DFT results

When ZrTi₃Pd₁₂ [No. 164] is calculated with SevenNet-l3i5 (machine-learned potential), the compression modulus is 176 GPa.
We ran vdW-DF-C09 on Ca₅AuZn₄ [No. 123] and found that its compression modulus is 44 GPa.
We ran PET-OMat-S (machine-learned potential) on Pd3NiCu2 [P4/mmm] and found that its compression modulus is 158 GPa.
When AgGeSeS₂ [No. 12] is calculated with rVV10, the compression modulus is 30 GPa.
When SrInP [No. 129] is calculated with PET-OMat-S (machine-learned potential), the compression modulus is 35 GPa.
We ran PET-OMat-S (machine-learned potential) on Fe₅Sb₃As [No. 44] and found that its compression modulus is 91 GPa.
We ran PBEsol on MgB2S4 [I4/m] and found that its compression modulus is 40 GPa.
We ran PET-OMat-S (machine-learned potential) on Hf₃PdNi₂Al₃ [No. 189] and found that its compression modulus is 138 GPa.
We ran PET-OMat-S (machine-learned potential) on AgSn4Sb5 [I4/mmm] and found that its compression modulus is 53 GPa.
When Co₃Cu₂Al₈ [No. 65] is calculated with PBEsol, the compression modulus is 128 GPa.
We ran PET-OMat-S (machine-learned potential) on ZrTaSi [No. 139] and found that its compression modulus is 151 GPa.
When Rh2Co3Ni [C2/m] is calculated with PBEsol, the compression modulus is 238 GPa.
We ran MACE-MPA-0 (machine-learned potential) on Hf₇CrZn₄N₄ [No. 8] and found that its compression modulus is 126 GPa.
When Ba2ZrMnO6 [Fm-3m] is calculated with r²SCAN (remark: not the ground state), the compression modulus is 173 GPa.
We ran r²SCAN on La₄Te₂SeS [No. 10] and found that its compression modulus is 65 GPa.
When Cs₃KAg₂Sb₂ [No. 6] is calculated with MACE-MPA-0 (machine-learned potential), the compression modulus is 15 GPa.
When SrMg₂AsP [No. 65] is calculated with PBEsol, the compression modulus is 47 GPa.
We ran PET-OMAD-S (machine-learned potential) on Ti₃Ru [No. 71] and found that its compression modulus is 140 GPa.
We ran HSE06 on InAlGa2P3As [Pm] and found that its compression modulus is 79 GPa.
We ran PBEsol on YTiF₆ [No. 225] and found that its compression modulus is 90 GPa.
We ran PBEsol on Mg₂Cd₂ZnS₅ [No. 44] and found that its compression modulus is 63 GPa.
We ran r²SCAN on Ag₇AuAlGeSb [No. 8] and found that its compression modulus is 96 GPa.
We ran SevenNet-0 (machine-learned potential) on SrCa₅Sn₁₀ [No. 38] and found that its compression modulus is 31 GPa.
When double perovskite La₂FeCoO₆ [No. 148] is calculated with PET-OMat-S (machine-learned potential), the compression modulus is 157 GPa.
When Mn₃CuIn₄ [No. 139] is calculated with SevenNet-0 (machine-learned potential) (remark: not the ground state), the compression modulus is 74 GPa.
We ran MACE-MPA-0 (machine-learned potential) on SrCuGe₃ [No. 42] and found that its compression modulus is 54 GPa.
We ran PBEsol on NiAu₂CuSn₂ [No. 71] and found that its compression modulus is 122 GPa.
When Zr4SnC2Sb [P-6m2] is calculated with PET-OMat-S (machine-learned potential), the compression modulus is 127 GPa.
When Nb₈Mn₃Fe₅ [No. 221] is calculated with PBEsol, the compression modulus is 226 GPa.
When Cd2HgSeTe2 [Cmc21] is calculated with PET-OMat-S (machine-learned potential), the compression modulus is 37 GPa.
We ran SevenNet-l3i5 (machine-learned potential) on Ni7PtCu [Fmm2] and found that its compression modulus is 204 GPa.
We ran PBEsol on MgLa3Zn4 [R-3m] and found that its compression modulus is 52 GPa.